Calculated properties

melt-quenched amorphous Si63C29N8 (2.592 g/cm3); r²SCAN with HSE06's shift (remark: a learned potential made the glass; this method failed a lab check: refractive index); RI at 633 nm 3.380
melt-quenched amorphous Ga2O3–GeO2 (65.3 mol% Ga2O3, 34.7 mol% GeO2); r²SCAN with HSE06's shift (remark: a learned potential made the glass); RI at 633 nm 1.850
melt-quenched amorphous C20H7Si73 (2.381 g/cm3); r²SCAN with HSE06's shift (remark: a learned potential made the glass; this method failed a lab check: refractive index); RI at 633 nm 3.743
melt-quenched amorphous Ga2O3-ZnO-In2O3 (molar ratio 38:45:17.1); r²SCAN with HSE06's shift (remark: a learned potential made the glass); RI at 633 nm 1.992
melt-quenched amorphous In2O3–SnO2–GeO2 (63.9 mol% In2O3, 27.9 mol% SnO2, 8.2 mol% GeO2); r²SCAN with HSE06's shift (remark: a learned potential made the glass); RI at 633 nm 2.115
melt-quenched amorphous SnO2-ZnO (molar ratio 76:24); r²SCAN with HSE06's shift (remark: a learned potential made the glass); RI at 633 nm 2.078
melt-quenched amorphous In2O3–GeO2 (88.7 mol% In2O3, 11.3 mol% GeO2); r²SCAN with HSE06's shift (remark: a learned potential made the glass); RI at 633 nm 2.150
melt-quenched amorphous ZnO–Ga2O3–SiO2 (75.7 mol% ZnO, 18.3 mol% Ga2O3, 5.9 mol% SiO2); r²SCAN with HSE06's shift (remark: a learned potential made the glass); RI at 633 nm 1.925
melt-quenched amorphous SiO2–La2O3 (97.4 mol% SiO2, 2.6 mol% La2O3); r²SCAN with HSE06's shift (remark: a learned potential made the glass); RI at 633 nm 1.475
melt-quenched amorphous SnO2-SiO2 (molar ratio 78:22); r²SCAN with HSE06's shift (remark: a learned potential made the glass); RI at 633 nm 1.944
melt-quenched amorphous In2O3–ZnO–SnO2–HfO2 (39.9 mol% In2O3, 36.4 mol% ZnO, 15.4 mol% SnO2, 8.4 mol% HfO2); r²SCAN with HSE06's shift (remark: a learned potential made the glass); RI at 633 nm 2.101
melt-quenched amorphous H11N19Si70 (2.304 g/cm3); r²SCAN with HSE06's shift (remark: a learned potential made the glass; this method failed a lab check: refractive index); RI at 633 nm 3.409
melt-quenched amorphous GeO2–ZnO (60 mol% GeO2, 40 mol% ZnO); r²SCAN with HSE06's shift (remark: a learned potential made the glass); RI at 633 nm 1.816
melt-quenched amorphous In2O3–SnO2–ZnO–Al2O3 (33.3 mol% In2O3, 29.8 mol% SnO2, 28.4 mol% ZnO, 8.5 mol% Al2O3); r²SCAN with HSE06's shift (remark: a learned potential made the glass); RI at 633 nm 2.051
melt-quenched amorphous SnO2–In2O3–Ga2O3–SiO2 (39.7 mol% SnO2, 19.2 mol% In2O3, 17.8 mol% Ga2O3, 23.3 mol% SiO2); r²SCAN with HSE06's shift (remark: a learned potential made the glass); RI at 633 nm 1.911
melt-quenched amorphous SnO2–GeO2–Ga2O3 (77.2 mol% SnO2, 16.9 mol% GeO2, 5.8 mol% Ga2O3); r²SCAN with HSE06's shift (remark: a learned potential made the glass); RI at 633 nm 2.035
melt-quenched amorphous ZnO–SiO2–In2O3 (54.7 mol% ZnO, 33.5 mol% SiO2, 11.7 mol% In2O3); r²SCAN with HSE06's shift (remark: a learned potential made the glass); RI at 633 nm 1.837
melt-quenched amorphous ZnO–Al2O3–In2O3 (88.9 mol% ZnO, 8.3 mol% Al2O3, 2.8 mol% In2O3); r²SCAN with HSE06's shift (remark: a learned potential made the glass); RI at 633 nm 1.973
melt-quenched amorphous In2O3–ZnO–SnO2–Al2O3 (20.3 mol% In2O3, 35.3 mol% ZnO, 34 mol% SnO2, 10.5 mol% Al2O3); r²SCAN with HSE06's shift (remark: a learned potential made the glass); RI at 633 nm 2.014
melt-quenched amorphous Si0.83La0.17O0.82N0.73; r²SCAN with HSE06's shift (remark: a learned potential made the glass); RI at 633 nm 1.850
amorphous Sn29Zn29In28Ge14 oxide; r²SCAN with HSE06's shift (remark: a learned potential made the glass); RI at 633 nm 2.048
melt-quenched amorphous H12N11Si77 (2.251 g/cm3); r²SCAN with HSE06's shift (remark: a learned potential made the glass; this method failed a lab check: refractive index); RI at 633 nm 3.358
melt-quenched amorphous In2O3-SnO2-ZnO (molar ratio 37:35.6:27.4); r²SCAN with HSE06's shift (remark: a learned potential made the glass); RI at 633 nm 2.126
melt-quenched amorphous SiO2–La2O3 (91.9 mol% SiO2, 8.1 mol% La2O3); r²SCAN with HSE06's shift (remark: a learned potential made the glass); RI at 633 nm 1.564